Q: What does DFT-r2SCAN give for grain-boundary Ir in bcc Mo, S3 (111)[1-10] symmetric tilt boundary (1 solute atom per 0.69 nm²) (remark: this method missed its lab check)?
A: The segregation energy at the most stable site, relative to a substitutional site in bulk Mo (negative = favorable segregation) is -1.47 eV.

Task: estimate the optB88-vdW//rev-vdW-DF2 result for an adsorbed H atom on the Si-terminated TaSi2(10-12) surface precovered with 5.2 Cl atoms/nm² (surface cell area 1.53 nm²) (remark: the same calculation in rev-vdW-DF2 missed its lab check on clean surfaces).
Answer: ΔE_form, H2(g) reference -0.27 eV and change in E_ads with respect to the pristine surface (positive = less strongly bound) 0.06 eV